CoCuAl$_2$ (No. 123); DFT (PBEsol) (remark: doubtful: it includes the strain energy of another functional's geometry); energy of formation -0.40 eV per atom
TiSnGe4Si2O16 (Pmm2, no. 25); MACE-MPA-0 (machine-learned potential); energy of formation -2.17 eV per atom
zinc blende Si$_{0.5}$Ge$_{0.5}$; DFT (r2SCAN) (remark: doubtful: it includes the strain energy of another functional's geometry); energy of formation 0.03 eV per atom
HfSnSi$_2$O$_8$ (No. 119); DFT (PBE) (remark: doubtful: it includes the strain energy of another functional's geometry); energy of formation -2.55 eV per atom
VMoCo$_4$ (No. 12); PBE+D2 (remark: doubtful: it includes the strain energy of another functional's geometry); energy of formation 0.02 eV per atom
Ga2TeSe (R3m); PBE+D3 (remark: doubtful: it includes the strain energy of another functional's geometry); energy of formation -0.45 eV per atom
PbSnSe$_2$Te (No. 160), nanosheet, 1 layer; r2SCAN+rVV10; energy of formation -0.31 eV per atom
WIr$_2$ (No. 227); PET-OMat-S (machine-learned potential); energy of formation 0.29 eV per atom
WCrGe$_2$Si$_2$ (No. 38); DFT (PBEsol) (remark: doubtful: it includes the strain energy of another functional's geometry); energy of formation -0.18 eV per atom
1T-tantalum disulfide (No. 164), nanosheet, 1 layer; r2SCAN+D3(BJ); energy of formation -1.15 eV per atom
NbSnS$_4$ (No. 10), nanosheet, 1 layer; r2SCAN+D3(BJ)-ATM; energy of formation -0.79 eV per atom
VWN$_2$ (No. 187); PET-MAD-S 1.6 (machine-learned potential); energy of formation -0.85 eV per atom
CoNiCu (No. 44); DFT (PBEsol); energy of formation 0.09 eV per atom
TlAlSe$_2$ (No. 140); rev-vdW-DF2; energy of formation -0.79 eV per atom
CaAl$_2$Si$_2$ (No. 164); PET-MAD-S 1.6 (machine-learned potential); energy of formation -0.35 eV per atom
Li$_9$Al$_4$ (No. 2); DFT (PBE); energy of formation -0.16 eV per atom